Simulation summary

formula	symmetry	system	measured	functional	remark	result
PtAu<sub>2</sub>Cu<sub>3</sub>	No. 12	neutral Pt-on-Au antisite (PtAu) (site 2 of 3), 36-atom host supercell, chemical potentials taken from the elemental phases	-	rev-vdW-DF2	doubtful: it includes the strain energy of another functional's geometry	defect formation energy -0.19 eV
Mg12AuIn3	P4/mmm	Cd substituting for In (site 1 of 2), 1 in 6	-	WC	doubtful	density of states within about 0.4 eV of the Fermi level 0.426 states/eV per atom
BaPbSrCaTe<sub>4</sub>	No. 10	-	-	r2SCANh	-	computed band gap 2.68 eV
Sc<sub>4</sub>TiN<sub>5</sub>	No. 139	neutral vacant Sc site (VSc) (site 2 of 2), 50-atom host supercell	-	r2SCAN	-	density of states within about 0.4 eV of the Fermi level 0.093 states/eV per atom
BaSr<sub>2</sub>PbO<sub>5</sub>	No. 111	-	-	B3LYP	-	computed band gap 1.98 eV
ordered Hg<sub>0.875</sub>Zn<sub>0.125</sub>Te	No. 38	-	-	r2SCAN	-	computed gap between filled and empty levels 0.000 eV
HfTi2Cu3Ga3	Amm2	-	-	OFR2	doubtful: it includes the strain energy of another functional's geometry	energy of formation -0.34 eV per atom
Hf<sub>2</sub>Pt<sub>3</sub>S<sub>7</sub>Se<sub>3</sub>	No. 8	two-dimensional crystal, 2 layers thick	-	r2SCAN+D3(BJ)	-	computed band gap 0.88 eV
Li<sub>2</sub>BaMnV<sub>2</sub>O<sub>8</sub>	No. 147	neutral vacant O site (Va<sub>O</sub>) (4-fold site), 42-atom host supercell, chemical potentials taken from the elemental phases	-	LDA	doubtful: it includes the strain energy of another functional's geometry	defect formation energy 6.11 eV
La<sub>3</sub>B<sub>2</sub>N<sub>4</sub>	No. 71	-	-	N12	doubtful: it includes the strain energy of another functional's geometry	energy of formation -1.28 eV per atom
Ta<sub>2</sub>NbMo<sub>3</sub>	No. 123	-	-	r2SCAN	-	volume 16.7 Å³ per atom
θ-Al2O3	C2/m	(100) surface, 5.7 Å film	bulk Al2O3 (θ, C2/m): band gap = 7.4 eV	HSE06@PBE	-	computed band gap 6.17 eV
Sc<sub>5</sub>Pd<sub>4</sub>Al(110) surface	No. 123	slab thickness = 4.6 Å	-	HSE06	doubtful	density of states within about 0.2 eV of the Fermi level 0.560 states/eV per atom
Ru4Zn2SnGe	P4/mmm	neutral Zn vacancy (14-fold site), 32-atom cell	-	PBEsol	-	density of states within about 0.4 eV of the Fermi level 1.002 states/eV per atom
CoPdO<sub>3</sub>	No. 148	neutral Co self-interstitial (Co<sub>i</sub>), 40-atom host supercell, chemical potentials taken from the elemental phases	-	SCAN	doubtful: it includes the strain energy of another functional's geometry	defect formation energy 0.80 eV
CsSr<sub>2</sub>SbO<sub>5</sub>	No. 71	-	-	WC	-	computed band gap 2.12 eV